compound, case, theory, result
"Na–Sr pair (neutral atoms, isolated)", lowest-energy electronic state found, scalar-relativistic r²SCAN, energy spacing of the two most stable electronic configurations identified at an interatomic distance of 1.8 Å 0.35 eV; energy spacing of the two most stable electronic configurations identified at an interatomic distance of 2 Å 0.36 eV; energy spacing of the two most stable electronic configurations identified at an interatomic distance of 2.2 Å 0.28 eV; energy spacing of the two most stable electronic configurations identified at an interatomic distance of 2.4 Å 0.12 eV; energy spacing of the two most stable electronic configurations identified at an interatomic distance of 2.6 Å 0.07 eV; energy spacing of the two most stable electronic configurations identified at an interatomic distance of 2.8 Å 0.25 eV
"P–Mo pair (neutral atoms, isolated)", lowest-energy electronic state found, scalar-relativistic r²SCAN, energy spacing of the two most stable electronic configurations identified at an interatomic distance of 1.3 Å 0.27 eV
an isolated pair of neutral Se and Os atoms, lowest electronic state found, scalar-relativistic r²SCAN, energy spacing of the two most stable electronic configurations identified at an interatomic distance of 1.1 Å 0.27 eV; energy spacing of the two most stable electronic configurations identified at an interatomic distance of 1.5 Å 0.77 eV; energy spacing of the two most stable electronic configurations identified at an interatomic distance of 1.6 Å 0.36 eV; energy spacing of the two most stable electronic configurations identified at an interatomic distance of 1.8 Å 0.04 eV; energy spacing of the two most stable electronic configurations identified at an interatomic distance of 2 Å 0.11 eV
"V–Nb pair (neutral atoms, isolated)", lowest-energy electronic state found, scalar-relativistic r²SCAN, energy spacing of the two most stable electronic configurations identified at an interatomic distance of 1.3 Å 1 eV; energy spacing of the two most stable electronic configurations identified at an interatomic distance of 1.4 Å 0.36 eV; energy spacing of the two most stable electronic configurations identified at an interatomic distance of 1.5 Å 0.17 eV; energy spacing of the two most stable electronic configurations identified at an interatomic distance of 1.6 Å 0.11 eV; energy spacing of the two most stable electronic configurations identified at an interatomic distance of 1.8 Å 0.04 eV